Relaxed structures from a DFT study of S on As's site at the Al core of the 90° Shockley partial in AlAs (F-43m)

They can include metastable forms and reference structures, such as a clean host or a free molecule. Learned potentials proposed many of the starting structures, and made any amorphous part.

The defect in the dipole's cell (Al288As287S, charge -1), relaxed in r2SCAN:
576
Lattice="19.6482 -19.728 0.0167 22.0094 19.728 -0.0284 0 0 16.0645" pbc="T T T"
Al 22.725 -16.019 0.015
As 22.627 -13.557 0.012
Al 17.998 -12.734 0.011
As 10.987 -10.265 0.017
As 17.976 -10.267 0.01
As 24.894 -10.244 0.008
Al 20.3 -9.447 0.012
Al 27.204 -9.441 0.002
As 20.345 -6.984 0.015
As 27.229 -6.992 0.014
Al 22.668 -6.154 0.017
Al 29.542 -6.204 0.032
Al 8.607 -6.129 0.016
Al 15.716 -6.148 0.005
As 8.512 -3.67 0.019
As 15.854 -3.685 0.004
As 22.805 -3.692 0.019
As 29.604 -3.746 0.03
Al 3.808 -2.863 0.009
Al 18.222 -2.875 0.016
Al 25.138 -2.86 0.022
As 18.595 -0.431 0.011
Al 1.092 0.419 0.015
Al 7.933 0.404 0.047
Al 20.923 0.416 0.017
As 35.465 2.826 -0.013
As 21.186 2.873 0.011
S 14.391 3.052 -0.001
Al 23.527 3.71 0.017
Al 16.66 3.762 0.013
As 30.645 6.129 0.015
As 16.725 6.189 0.013
As 23.632 6.171 0.01
Al 12.143 7.003 -0.011
Al 19.043 6.994 0.008
Al 25.968 6.984 0.015
Al 32.986 6.968 -0.004
As 12.149 9.434 0.001
As 19.054 9.445 0.006
As 25.997 9.451 0.003
Al 14.462 10.203 0.012
Al 21.359 10.282 -0.002
Al 28.325 10.277 0.008
As 14.445 12.631 0.03
As 21.317 12.741 -0.011
As 28.296 12.745 -0.008
Al 16.722 13.487 -0.02
Al 23.625 13.569 -0.013
As 23.508 16.028 -0.026
As 3.435 -0.414 0.073
Al 30.634 3.644 0.061
Al 31.931 -3.027 0.164
Al 13.948 0.641 0.256
As 32.481 -0.621 0.551
Al 11.626 0.641 1.371
As 34.78 -0.624 1.694
As 12.255 -3.579 1.86
As 10.975 2.964 1.909
As 16.964 -16.848 2.01
Al 19.274 -16.016 2.019
As 19.167 -13.556 2.018
As 26.059 -13.518 1.998
Al 14.468 -12.769 2.018
Al 21.478 -12.731 2.019
As 14.474 -10.28 2.014
As 21.453 -10.271 2.018
As 28.33 -10.264 2.008
Al 30.64 -9.499 2.025
Al 9.826 -9.407 2.032
Al 16.809 -9.447 2.02
Al 23.76 -9.434 2.022
As 30.631 -7.07 2.038
As 16.858 -6.973 2.026
As 23.801 -6.979 2.023
As 9.839 -6.909 2.022
Al 19.2 -6.159 2.026
Al 26.113 -6.156 2.025
Al 12.188 -6.069 1.955
As 5.027 -3.669 2.025
As 19.344 -3.695 2.034
As 26.228 -3.7 2.03
Al 35.139 -3.05 1.982
Al 21.693 -2.858 2.03
Al 14.692 -2.814 1.982
As 15.261 -0.398 2.049
As 22.058 -0.409 2.02
As 28.861 -0.443 2.025
Al 17.549 0.397 2.039
Al 24.437 0.416 2.004
Al 39.298 0.422 1.981
As 4.225 2.874 2.002
As 17.726 2.864 2.007
As 24.695 2.874 2.011
Al 34.17 3.568 2.001
Al 20.053 3.709 2.009
Al 27.073 3.661 2.032
Al 6.484 3.764 1.97
Al 13.231 3.801 1.992
As 27.141 6.141 2.015
As 34.145 6.077 1.992
As 13.309 6.221 1.991
As 20.17 6.165 2.016
Al 8.701 7.029 1.968
Al 15.611 7.004 2.032
Al 22.487 7 2.015
Al 29.488 6.953 2.043
As 15.61 9.436 2.03
As 29.512 9.445 2.015
As 22.517 9.462 2.008
Al 17.906 10.263 2.015
Al 24.837 10.29 2.007
As 17.862 12.712 2.008
As 24.806 12.756 1.998
Al 20.15 13.556 1.996
Al 27.128 13.593 2.002
As 20.031 16.011 1.98
Al 22.315 16.854 1.98
As 21.981 19.308 1.985
Al 32.946 -6.349 2.071
Al 28.551 -2.895 2.054
Al 7.35 -2.792 2.06
Al 4.637 0.427 2.056
As 31.747 2.802 2.088
As 32.917 -3.952 2.154
As 7.021 -0.341 2.182
Al 31.151 0.392 2.307
As 11.796 -0.382 3.666
Al 11.192 -2.763 3.925
As 38.082 -0.416 3.924
Al 35.614 0.341 3.884
As 20.44 -16.847 4.023
Al 22.739 -16.015 4.03
As 15.662 -13.586 4.02
As 22.631 -13.557 4.026
Al 17.987 -12.748 4.024
Al 24.927 -12.722 4.023
As 10.989 -10.283 4.031
As 17.975 -10.28 4.023
As 24.896 -10.268 4.026
Al 20.299 -9.453 4.026
Al 13.31 -9.409 4.013
Al 27.198 -9.449 4.022
As 20.35 -6.991 4.028
As 27.215 -7.007 4.033
As 13.335 -6.913 3.994
Al 22.671 -6.151 4.031
Al 29.522 -6.217 4.046
Al 15.692 -6.118 4.026
Al 8.681 -6.012 4.032
As 36.267 -3.759 4.033
As 22.814 -3.694 4.033
As 15.795 -3.643 4.035
As 8.71 -3.49 4.037
Al 3.787 -2.87 4.023
Al 18.186 -2.856 4.031
Al 25.146 -2.855 4.05
As 3.44 -0.417 4.018
As 25.504 -0.412 4.039
Al 1.115 0.424 3.998
Al 14.088 0.383 4.043
Al 20.917 0.419 4.036
As 35.412 2.813 3.99
As 14.332 2.858 3.954
As 21.188 2.876 4.013
As 7.574 3.015 3.995
Al 16.626 3.698 4.025
Al 23.534 3.706 4.016
Al 37.75 3.667 3.982
Al 9.866 3.805 3.966
As 9.856 6.242 3.964
As 16.724 6.151 4.029
As 23.645 6.173 4.016
Al 32.984 6.944 4.012
Al 12.156 7.012 4.011
Al 19.029 6.981 4.025
Al 25.981 6.996 4.017
As 12.153 9.446 4.014
As 19.052 9.434 4.017
As 26.02 9.473 4.01
Al 14.463 10.22 4.048
Al 21.355 10.275 4.015
Al 28.353 10.315 4.016
As 21.311 12.733 4.004
As 28.358 12.807 4.003
Al 16.709 13.519 4.021
Al 23.617 13.562 4.002
As 23.494 16.02 3.989
Al 18.862 16.87 3.976
As 29.56 -3.786 4.071
Al 31.84 -2.961 4.129
As 32.281 -0.621 4.109
As 18.57 -0.411 4.087
As 28.215 2.831 4.059
Al 30.617 3.597 4.125
As 30.646 6.096 4.066
As 14.441 12.646 4.074
Al 27.889 0.357 4.152
Al 8.042 0.612 4.274
Al 10.363 0.605 5.38
Al 39.282 0.411 5.929
As 10.981 2.936 5.942
As 16.946 -16.856 6.019
Al 19.264 -16.026 6.028
As 19.161 -13.562 6.033
As 26.065 -13.517 6.041
Al 14.489 -12.745 6.026
Al 21.475 -12.737 6.035
As 14.481 -10.265 6.017
As 21.449 -10.275 6.036
As 28.341 -10.263 6.025
Al 30.65 -9.483 6.04
Al 9.825 -9.411 6.037
Al 16.814 -9.443 6.027
Al 23.757 -9.436 6.031
As 16.86 -6.975 6.022
As 23.796 -6.981 6.04
As 9.837 -6.913 6.036
Al 19.199 -6.162 6.03
Al 26.11 -6.155 6.042
Al 12.183 -6.064 6.02
As 5.007 -3.699 6.02
As 19.335 -3.703 6.028
As 12.243 -3.57 6.02
Al 21.679 -2.865 6.031
Al 35.124 -2.906 6.038
Al 7.318 -2.808 6.029
As 34.867 -0.457 6.033
As 22.022 -0.417 6.034
Al 24.352 0.426 6.022
As 4.222 2.882 6.024
As 17.74 2.862 6.028
As 24.668 2.883 6.03
Al 34.227 3.632 6.034
Al 13.261 3.735 5.982
Al 20.06 3.695 6.025
Al 27.036 3.697 6.04
Al 6.493 3.762 6.031
As 34.177 6.12 6.019
As 13.293 6.181 6.005
As 20.172 6.157 6.027
As 27.125 6.168 6.032
Al 8.714 7.023 5.989
Al 15.595 6.981 6.037
Al 22.489 6.99 6.024
As 15.61 9.421 6.049
As 22.517 9.453 6.019
As 29.507 9.457 6.028
Al 17.907 10.25 6.025
Al 24.836 10.278 6.017
As 17.871 12.696 6.015
As 24.799 12.741 6.007
Al 20.152 13.563 6.008
Al 27.118 13.572 6.005
As 20.032 16.022 5.985
Al 22.319 16.862 5.994
As 22.002 19.321 5.976
As 30.644 -7.049 6.051
Al 32.941 -6.261 6.093
As 32.905 -3.835 6.146
As 26.231 -3.708 6.057
Al 14.656 -2.796 6.068
Al 28.53 -2.808 6.065
As 29.118 -0.455 6.09
As 6.749 -0.407 6.105
Al 4.475 0.419 6.061
Al 17.373 0.415 6.081
As 31.895 2.76 6.135
Al 29.474 6.969 6.052
As 14.986 -0.347 6.19
Al 32.442 0.316 6.292
As 10.222 -0.405 7.677
Al 10.832 -2.787 7.936
Al 27.787 0.371 7.911
Al 36.005 0.407 7.943
As 20.435 -16.849 8.038
Al 22.733 -16.019 8.045
As 15.674 -13.554 8.039
As 22.632 -13.557 8.042
Al 17.998 -12.729 8.042
Al 24.921 -12.695 8.037
As 10.98 -10.279 8.048
As 17.972 -10.263 8.042
As 24.898 -10.247 8.04
Al 13.313 -9.437 8.028
Al 20.296 -9.446 8.042
Al 27.208 -9.446 8.034
As 13.36 -6.957 8.007
As 20.335 -6.985 8.046
As 27.229 -6.999 8.047
Al 22.657 -6.155 8.044
Al 8.608 -6.127 8.046
Al 15.709 -6.15 8.035
As 36.284 -3.797 8.013
As 8.515 -3.668 8.049
As 15.843 -3.69 8.034
As 22.778 -3.697 8.049
Al 3.813 -2.86 8.038
Al 18.207 -2.873 8.041
Al 25.102 -2.855 8.036
As 18.573 -0.429 8.034
As 25.422 -0.409 8.042
As 38.304 -0.433 8.001
Al 1.105 0.42 8.041
Al 20.895 0.421 8.027
As 28.181 2.835 8.043
As 35.471 2.837 8.038
As 7.631 2.882 8.014
As 21.188 2.874 8.038
As 14.4 3.014 8.021
Al 23.524 3.709 8.038
Al 37.785 3.709 8.013
Al 9.882 3.772 7.959
Al 16.685 3.76 8.037
As 9.855 6.214 7.988
As 16.757 6.198 8.041
As 23.633 6.171 8.037
Al 32.97 6.949 8.022
Al 12.157 6.993 8.014
Al 19.054 7.008 8.036
Al 25.966 6.989 8.041
As 12.155 9.428 8.021
As 19.068 9.457 8.034
As 25.997 9.455 8.032
Al 21.369 10.288 8.026
Al 28.326 10.276 8.036
As 21.323 12.746 8.016
As 28.297 12.745 8.021
Al 16.72 13.493 8.022
Al 23.63 13.572 8.015
As 23.514 16.03 8.001
Al 18.885 16.831 8.007
Al 29.538 -6.208 8.06
As 29.59 -3.761 8.067
As 3.445 -0.412 8.104
Al 7.93 0.406 8.071
Al 30.589 3.58 8.091
As 30.636 6.085 8.055
Al 14.456 10.23 8.053
As 14.43 12.669 8.084
Al 31.9 -3.028 8.218
Al 13.97 0.615 8.287
As 32.406 -0.618 8.685
Al 11.647 0.602 9.392
As 34.721 -0.612 9.762
As 12.253 -3.578 9.892
As 16.98 -16.84 10.038
Al 19.289 -16.011 10.047
As 19.171 -13.552 10.047
As 26.066 -13.523 10.03
Al 14.465 -12.767 10.047
Al 21.482 -12.732 10.048
As 14.468 -10.279 10.044
As 21.449 -10.273 10.047
As 28.338 -10.278 10.038
Al 30.654 -9.525 10.05
Al 23.756 -9.441 10.049
Al 26.098 -6.172 10.048
Al 12.186 -6.066 9.984
As 26.186 -3.716 10.047
Al 35.141 -3.033 10.024
Al 14.693 -2.817 10.025
As 28.761 -0.459 9.991
Al 24.302 0.437 10.032
Al 39.357 0.436 10.008
As 4.233 2.874 10.035
As 10.97 2.928 9.961
As 17.764 2.865 10.044
Al 34.177 3.576 10.033
Al 6.496 3.759 10.003
Al 13.228 3.802 10.011
As 34.136 6.08 10.027
As 13.297 6.232 10.042
As 20.178 6.164 10.044
Al 8.714 7.013 9.998
Al 15.605 6.994 10.043
Al 22.49 7.002 10.045
As 29.51 9.443 10.045
As 22.521 9.464 10.038
Al 17.911 10.256 10.042
Al 24.839 10.293 10.038
As 17.872 12.704 10.037
As 24.81 12.758 10.028
Al 20.16 13.549 10.028
Al 27.131 13.595 10.031
As 20.049 16.004 10.011
Al 22.332 16.85 10.012
As 22.021 19.306 10.023
Al 9.823 -9.407 10.059
Al 16.803 -9.445 10.052
As 30.645 -7.097 10.054
As 16.846 -6.971 10.061
As 23.787 -6.987 10.05
As 9.837 -6.91 10.052
Al 32.936 -6.306 10.136
Al 19.188 -6.16 10.056
As 5.032 -3.667 10.054
As 19.317 -3.696 10.066
Al 21.66 -2.861 10.055
Al 28.498 -2.919 10.056
Al 7.356 -2.791 10.09
As 15.266 -0.419 10.1
As 21.963 -0.407 10.062
Al 4.648 0.427 10.088
Al 17.542 0.405 10.073
As 24.662 2.886 10.057
Al 20.068 3.706 10.051
Al 27.04 3.685 10.051
As 27.126 6.157 10.053
Al 29.48 6.949 10.065
As 15.614 9.431 10.055
As 7.031 -0.34 10.214
As 31.741 2.765 10.151
As 32.891 -3.879 10.253
Al 31.021 0.387 10.432
As 11.791 -0.394 11.711
As 38.132 -0.42 11.935
Al 35.742 0.41 11.859
As 15.672 -13.565 12.049
Al 27.185 -9.486 12.046
Al 13.31 -9.404 12.045
As 13.332 -6.909 12.027
As 29.481 -3.92 12.047
As 36.287 -3.772 12.05
Al 11.194 -2.769 11.962
As 25.379 -0.417 12.048
Al 1.139 0.427 12.037
Al 27.692 0.406 11.977
As 14.329 2.861 12.022
As 35.449 2.856 12.016
As 7.579 3.018 12.043
Al 16.625 3.693 12.035
Al 37.788 3.697 12.008
Al 9.882 3.781 11.996
As 16.725 6.144 12.047
As 9.859 6.224 12.005
Al 12.155 7.005 12.047
Al 19.03 6.976 12.048
Al 32.981 6.957 12.041
As 19.056 9.428 12.046
As 26.017 9.48 12.046
Al 21.358 10.271 12.046
Al 28.351 10.32 12.044
As 21.319 12.728 12.036
As 28.357 12.809 12.034
Al 16.723 13.503 12.048
Al 23.623 13.56 12.034
As 23.504 16.017 12.022
Al 18.882 16.853 12.002
As 20.445 -16.847 12.055
Al 22.743 -16.02 12.061
As 22.627 -13.564 12.057
Al 17.997 -12.739 12.053
Al 24.923 -12.736 12.051
As 10.985 -10.275 12.062
As 17.975 -10.274 12.054
As 24.882 -10.286 12.055
Al 20.298 -9.453 12.056
As 27.183 -7.051 12.056
As 20.341 -6.992 12.057
Al 29.501 -6.334 12.058
Al 22.659 -6.159 12.057
Al 15.689 -6.114 12.07
Al 8.681 -6.012 12.063
As 22.782 -3.701 12.059
As 15.787 -3.638 12.089
As 8.711 -3.492 12.071
Al 3.796 -2.871 12.055
Al 18.178 -2.856 12.074
Al 25.103 -2.873 12.054
As 3.459 -0.418 12.055
As 18.552 -0.41 12.134
Al 14.082 0.386 12.07
Al 20.89 0.424 12.098
As 28.196 2.84 12.079
As 21.176 2.879 12.073
Al 23.517 3.718 12.064
As 30.639 6.107 12.097
As 23.638 6.182 12.056
Al 25.972 7.007 12.055
As 12.153 9.438 12.061
Al 14.466 10.206 12.068
As 14.453 12.633 12.099
Al 30.614 3.616 12.152
Al 31.701 -3.051 12.25
Al 8.043 0.616 12.31
As 31.175 -0.632 12.758
Al 10.363 0.587 13.421
As 28.898 -0.612 13.851
As 34.841 -0.482 13.891
As 16.954 -16.851 14.049
As 14.488 -10.252 14.05
Al 35.128 -2.944 14.037
Al 39.3 0.42 13.961
As 10.998 2.919 14.006
Al 13.257 3.742 14.009
As 34.191 6.16 14.046
Al 8.706 7.02 14.015
As 17.88 12.687 14.045
As 24.798 12.74 14.044
Al 20.16 13.556 14.038
Al 27.118 13.57 14.039
As 20.043 16.017 14.015
Al 22.328 16.859 14.025
As 22.01 19.318 14.003
Al 19.272 -16.024 14.061
As 19.161 -13.562 14.065
As 26.058 -13.52 14.076
Al 14.506 -12.726 14.06
Al 21.473 -12.741 14.066
As 21.441 -10.281 14.066
As 28.335 -10.268 14.057
Al 23.748 -9.451 14.061
Al 30.645 -9.496 14.08
Al 9.826 -9.405 14.07
Al 16.821 -9.439 14.062
As 30.64 -7.064 14.089
As 16.866 -6.973 14.059
As 23.775 -6.998 14.068
As 9.838 -6.909 14.069
Al 32.946 -6.305 14.114
Al 19.205 -6.161 14.067
Al 26.088 -6.203 14.068
Al 12.186 -6.065 14.057
As 26.16 -3.753 14.07
As 5.007 -3.701 14.056
As 19.342 -3.703 14.065
As 12.241 -3.571 14.061
Al 28.476 -3.032 14.052
Al 21.685 -2.866 14.074
Al 7.318 -2.813 14.062
Al 14.647 -2.783 14.122
As 6.757 -0.409 14.144
As 22.031 -0.418 14.083
Al 4.48 0.417 14.103
Al 17.379 0.409 14.13
Al 24.353 0.439 14.076
As 4.217 2.878 14.061
As 17.696 2.863 14.075
As 24.666 2.891 14.07
Al 20.038 3.699 14.08
Al 27.028 3.702 14.065
Al 34.268 3.689 14.061
Al 6.485 3.761 14.068
As 13.3 6.173 14.064
As 20.162 6.157 14.064
As 27.125 6.171 14.065
Al 15.603 6.975 14.05
Al 22.482 6.992 14.064
Al 29.47 6.988 14.081
As 15.614 9.407 14.071
As 22.513 9.453 14.057
As 29.505 9.469 14.059
Al 17.911 10.24 14.053
Al 24.833 10.278 14.055
As 32.914 -3.873 14.169
As 14.978 -0.309 14.24
As 31.938 2.83 14.161
Al 32.613 0.438 14.401
As 10.232 -0.407 15.726
Al 35.955 0.384 15.88
As 13.366 -6.953 16.042
As 36.285 -3.798 16.026
Al 10.829 -2.796 15.977
As 25.566 -0.414 16.018
As 38.27 -0.433 15.998
Al 27.959 0.414 16.02
As 7.626 2.88 16.05
As 28.238 2.863 16.046
Al 37.785 3.699 16.043
Al 9.863 3.793 15.983
As 9.843 6.227 16.022
Al 18.884 16.832 16.026
As 20.427 -16.851 16.074
As 15.674 -13.56 16.071
Al 24.914 -12.692 16.07
Al 13.322 -9.431 16.064
